DFT results

Formula & Symmetry & Method & Result \\
\hline
Cu3Ni4ZrO12 & Im-3, #204 & r2SCAN+U & O 2p orbital occupancy per atom 5.0; occupied O 2p band centre relative to EF -3.94 eV \\
Cr2Al & I4/mmm & r2SCAN & interband ε2 at 3 eV 20; interband ε2 at 5 eV 8.9 \\
TlMnGeCl6 & P312, #149 & r2SCAN+U+rVV10 & Cl quadrupolar coupling constant CQ (absolute value) 23.7 MHz; maximum chlorine nuclear quadrupole resonance (NQR) frequency 13.0 MHz \\
TiFeCuAl & F-43m, #216 & r2SCAN & V/N 13.2 Å³ per atom \\
NaPrCr2O8 & I-4m2, #119 & r2SCAN & mh* (ab plane) 4.4 m0; effective mass of holes in the c direction 10 m0 \\
RaBe2N2 & I4/mcm, #140 & r2SCAN shifted to the HSE06 gap & real part of the refractive index at 589 nm with the electric field perpendicular to c 2.33; RI at 589 nm (along c) 2.46 \\
C18H16N2S3 & C2/c & r2SCAN+rVV10 & effective electron mass in the b direction 3.2 m0; electron effective mass m* along a direction tilted 2° from the reciprocal axis a* 7.8 m0; electron mass 2° off the c-axis 18 m0 \\
Ba2AgIn & P4/mmm, #123 & r2SCAN & Bader volume averaged over Ba sites 31.1 Å^3; Bader volume averaged over Ag sites 39.2 Å^3; Bader volume averaged over In sites 45.0 Å^3 \\
Ta4SeS & P4mm, #99 & r2SCAN+rVV10 & bulk modulus K 92 GPa \\
Sr3MnO5 & I4/mcm, #140 & r2SCAN+U & ΔEf -2.68 eV atom⁻¹ \\
Y6Bi3TeSe2 & C2/m, #12 & r2SCAN+rVV10 & shear modulus of elasticity 39.9 GPa; Young's modulus 100 GPa; Poisson's ratio (μ) 0.26; density 7.10 g/cc; bulk modulus B 68.2 GPa; universal anisotropic index 1.5 \\
Ca2Al2Sn2O9 & Pbcn, #60 & r2SCAN & bulk modulus K 133 GPa \\